{"formula": "Au₃Ta", "sg": "Pm3̄m", "xc": "PET-OMat-S (machine-learned potential)", "Voigt–Reuss–Hill shear modulus [GPa]": 19.07, "E_VRH [GPa]": 54.84, "C11 [GPa]": 166.1, "C12 [GPa]": 136.8, "C44 [GPa]": 22.76, "polycrystalline Poisson's ratio ν (Hill average)": 0.438}
{"formula": "Zn₄Hg₃S₃Te₄", "sg": "R3m", "xc": "PET-OMat-S (machine-learned potential)", "compression modulus [GPa]": 43}
{"formula": "Sn₆AuPt", "sg": "R3̄", "xc": "HSE06", "compression modulus [GPa]": 66}
{"formula": "Pt₂TiZrSi₂", "sg": "P4̄m2", "xc": "DD-RSH-CAM", "computed bandgap [eV]": 1.36}
{"formula": "IrRe₃", "sg": "Pm3̄m", "case": "-2% biaxial strain in the (001) plane", "xc": "SCAN", "volume [Å³/atom]": 13.8}
{"formula": "Sr₄SbAsBr₂", "sg": "I4̄m2", "xc": "SOGGA", "Voigt–Reuss–Hill shear modulus [GPa]": 18.94, "E_VRH [GPa]": 46.88, "C11 [GPa]": 86.06, "C12 [GPa]": 11.36, "C13 [GPa]": 10.69}
{"formula": "MnLi₂Cl₄", "sg": "I4̄2m", "xc": "PBEsol+SOC", "maximum local spin moment [μB]": 4.331, "magnitude of the largest atomic orbital magnetic moment [μB]": 0.003}
{"formula": "Ni₃Co₂", "sg": "Immm", "xc": "PBEsol", "remark": "doubtful", "total magnetic moment per atom [μB/atom]": 1.05}